{"formula": "MgGe3S2Se2", "sg": "R-3m", "xc": "DFT (r2SCAN)", "hole mass (harmonic mean over directions) [m_e]": 0.159}
{"formula": "Rb₂AgCoCl₆", "sg": "P3̄m1, trigonal", "xc": "WC", "hole mass (harmonic mean over directions) [m_e]": 2.854}
{"formula": "BeAs₂", "sg": "C2/c, monoclinic", "case": "ε_biax = -0.8% in the (001) plane", "xc": "DFT-PBEsol", "remark": "doubtful: the gap is so narrow that the bands may be inverted", "hole mass (harmonic mean over directions) [m_e]": 0.160}
{"formula": "Rb2SrSn2Se4", "sg": "C2/m", "case": "on the lattice of Rb2SrSn2S4", "xc": "SG4", "remark": "doubtful", "hole mass (harmonic mean over directions) [m_e]": 0.531}
{"formula": "SnGe₂SiO₈", "sg": "Cmmm, orthorhombic", "case": "ε_[010] = -0.8%, uniaxial", "xc": "mBJ", "hole mass (harmonic mean over directions) [m_e]": 1.742}
{"formula": "Mg₆GeO₈", "sg": "Fm3̄m, cubic", "case": "ε_biax = +1.6% in the (001) plane", "xc": "BLYP", "remark": "doubtful", "hole mass (harmonic mean over directions) [m_e]": 1.311}
{"formula": "corundum-type gallium oxide", "case": "(101̄0) in-plane biaxial strain of +2.4%, no out-of-plane cell relaxation", "xc": "hybrid DFT (HSE06)", "remark": "doubtful", "hole mass (harmonic mean over directions) [m_e]": 1.205}
{"formula": "C₆H₈In₂O₄", "sg": "P1̄, triclinic", "xc": "HSE06+D3(BJ)", "remark": "doubtful", "hole mass (harmonic mean over directions) [m_e]": 1.358}
{"formula": "YGaH₄F₂", "sg": "I4/mmm, tetragonal", "xc": "DFT-PBEsol", "remark": "doubtful", "hole mass (harmonic mean over directions) [m_e]": 0.482}
{"formula": "RhTeCl", "sg": "C2/m, monoclinic", "xc": "rev-vdW-DF2", "hole mass (harmonic mean over directions) [m_e]": 1.008}
{"formula": "C₃H₃BrN₂O₃", "sg": "P2₁/m, monoclinic", "xc": "r2SCAN+rVV10", "remark": "doubtful", "hole mass (harmonic mean over directions) [m_e]": 2.682}
{"formula": "Sr₂MgTe₃", "sg": "P3̄m1, trigonal", "xc": "WC", "hole mass (harmonic mean over directions) [m_e]": 0.311, "shear modulus (Hill average) [GPa]": 23.08, "Young's modulus (Hill average) [GPa]": 58.44, "elastic constant C11 [GPa]": 67.44, "elastic constant C12 [GPa]": 25.63}
{"formula": "La2YBiO4Te2", "sg": "Amm2", "xc": "DFT (r2SCAN)", "hole mass (harmonic mean over directions) [m_e]": 0.648}
{"formula": "KNaZn3O4", "sg": "Cm", "xc": "optB88-vdW", "remark": "doubtful", "hole mass (harmonic mean over directions) [m_e]": 1.253}
{"formula": "potassium pentaselenide", "sg": "C2/m, monoclinic", "case": "under 1 GPa", "xc": "DFT-PBEsol", "hole mass (harmonic mean over directions) [m_e]": 0.368}
{"formula": "Li8SF6", "sg": "R-3", "xc": "DFT (r2SCAN)", "remark": "doubtful", "hole mass (harmonic mean over directions) [m_e]": 6.133}